formula & system & method & emission width at 300 K (electron capture at charge +1) [eV] \\
\hline
luzonite Ga₃AlAs₄ & ruthenium replacing gallium, chemically ordered alloy & HSE06 & 0.24 \\